DFT results

r2SCAN+U run on Ba3Ce2O6 in C2/m finished: volume per atom = 20.3 Å^3/atom
r2SCAN+rVV10 run on hexagonal AuBaSb in No. 187 finished: product of resistivity and electron mean free path along the least favourable axis = 254 ×10⁻¹⁶ Ω m²
r2SCAN run on triclinic cesium hydrogen monofluorophosphate in No. 2 finished: VB1–VB2 splitting = 0.27 eV
r2SCAN run on orthorhombic Ag₅Au in No. 38 finished: perceptual lightness L* = 96, a* coordinate in CIELAB color space = -5, CIE 1976 b* coordinate = 12, chroma C* = 13
r2SCAN run on TiVB3 in Cmcm finished: elastic shear modulus = 257 GPa, tensile modulus = 586 GPa, ν = 0.14, volumetric mass density = 5.02 g cm⁻³, bulk modulus = 271 GPa, universal anisotropy index (5G_V/G_R + K_V/K_R − 6) = 0.11
r2SCAN run on cubic LaPt₄Sn in No. 216 finished: real permittivity ε′ at 633 nm = 13, imaginary permittivity ε″ at 633 nm = 25
r2SCAN shifted to the HSE06 gap run on O3-NaO₂Sc finished: n(0) = 1.84, clamped-ion dielectric permittivity ε(∞) = 3.37, real part of the complex refractive index at 589 nm = 1.87, optical anisotropy Δn in the long-wavelength limit = 0.105, Δn(589 nm) = 0.113, Abbe coefficient = 41
r2SCAN run on tetragonal Fe₁₄SiZn in No. 123 finished: plasma frequency = 4.47 eV, rms Fermi velocity ⟨v_F²⟩^(1/2) = 3.98 ×10⁵ m/s, ρλ = 12.7 ×10⁻¹⁶ Ω m², minimum unscreened plasma frequency = 4.34 eV, highest plasma frequency ω_p in any direction = 4.73 eV, best-axis ρλ = 12.0 ×10⁻¹⁶ Ω m²
r2SCAN run on Zr5Al3N in P63/mcm finished: elastic tensor component C11 = 233 GPa, elastic tensor component C12 = 74.5 GPa, elastic tensor component C13 = 74.5 GPa, elastic tensor component C33 = 177 GPa, elastic tensor component C44 = 83.4 GPa
r2SCAN run on rhombohedral AgAl₆Ba₂Pd in No. 166 finished: absorption cross section per unit volume of a small sphere in water from 400 to 700 nm = 14 μm²/μm³, absorption cross section per unit volume of a small sphere in water from 700 to 1350 nm = 4.6 μm²/μm³
r2SCAN run on cubic CY₆Zn₂₃ in No. 225 finished: perceptual lightness L* = 80, a* coordinate in CIELAB color space = 2, CIE 1976 b* coordinate = -2, chroma C* = 3
r2SCAN run on tetragonal MnRu₂Si in No. 123 finished: electron occupation of the 4d subshell per ruthenium atom = 7.5, centre of gravity of the occupied Ru 4d states with respect to the Fermi energy = -3.03 eV, electron occupation of the 3d subshell per manganese atom = 5.6, centre of gravity of the occupied Mn 3d states with respect to the Fermi energy = -2.97 eV, electron occupation of the 3p subshell per silicon atom = 2.7, centre of gravity of the occupied Si 3p states with respect to the Fermi energy = -4.77 eV
r2SCAN+rVV10 run on monoclinic BaGeLi₂Se₃Te in No. 8 finished: tellurium electric field gradient (V_zz) = 51.3 ×10²¹ V/m², η_Q(Te) = 0.03
r2SCAN run on monoclinic Gd₄S₁₂Si₃ in No. 14 finished: Curie-Weiss temperature θ_CW = 0.17 K
r2SCAN shifted to the HSE06 gap run on monoclinic IrLi₄O₆Rh in No. 5 finished: n(0) = 3.05, clamped-ion dielectric permittivity ε(∞) = 9.31, optical anisotropy Δn in the long-wavelength limit = 1.271, Δn(589 nm) = 0.243, absorption threshold for vertical transitions at α = 1 μm⁻¹ = 1.23 eV, calculated blueshift of the absorption onset from the bandgap = 0.11 eV
r2SCAN+rVV10 run on monoclinic C₁₂H₈Br₂O₂S in No. 15 finished: electron effective mass m_n* (density of states) = 7.3 mₑ, CB effective density of states at 300 K = 5e+20 cm^-3, energy distance from the lowest conduction band to the next = 0.00 eV, hole mass = 4.3 mₑ, valence band DOS mass = 9.9 mₑ, effective density of states in the valence band at 300 K = 7.8e+20 cm^-3
HSE06 run on Ca6Rh5O15 in R32 finished: magnitude of the largest Rh magnetic moment within atomic spheres = 0.59 Bohr magnetons, magnitude of the largest O magnetic moment within atomic spheres = 0.11 Bohr magnetons
r2SCAN run on Sc3AlB4 in Pmmm finished: plasma frequency = 3.94 eV, rms Fermi velocity ⟨v_F²⟩^(1/2) = 5.31 ×10⁵ m/s, ρλ = 17.5 ×10⁻¹⁶ Ω m², minimum unscreened plasma frequency = 3.37 eV, highest plasma frequency ω_p in any direction = 4.89 eV, best-axis ρλ = 11.0 ×10⁻¹⁶ Ω m²
r2SCAN run on tetragonal Al₅Rh in No. 140 finished: rhodium electric field gradient (V_zz) = 2.36 ×10²¹ V/m², η_Q(Rh) = 0.00
r2SCAN+rVV10 run on monoclinic Np₂PuRb₃S₆ in No. 12 finished: average Bader volume of Rb = 27.8 Å^3, average Bader volume of Np = 21.4 Å^3, average Bader volume of Pu = 21.1 Å^3, average Bader volume of S = 32.4 Å^3
r2SCAN+U+rVV10 run on Cs6ZnFeO5 in Cm finished: electron effective mass m_n* (density of states) = 0.47 mₑ, CB effective density of states at 300 K = 8e+18 cm^-3, energy of the next same-spin conduction band above the lowest conduction band = 0.42 eV, hole mass = 39 mₑ, valence band DOS mass = 14 mₑ, effective density of states in the valence band at 300 K = 1.4e+21 cm^-3
r2SCAN run on tetragonal As₃GaPt₄Sr₂ in No. 115 finished: interband imaginary permittivity ε″ at 0.5 eV = 56, interband imaginary permittivity ε″ at 0.75 eV = 42, interband imaginary permittivity ε″ at 1 eV = 26, interband imaginary permittivity ε″ at 1.25 eV = 18, interband imaginary permittivity ε″ at 1.5 eV = 15, interband imaginary permittivity ε″ at 2 eV = 13
r2SCAN+rVV10 run on InTi3Se6 in P-3m1 finished: net spin moment = 0.00 μB per atom
r2SCAN+U run on monoclinic HfMoO₄ in No. 12 finished: average Bader volume of Hf = 10.0 Å^3, average Bader volume of Mo = 10.8 Å^3, average Bader volume of O = 13.0 Å^3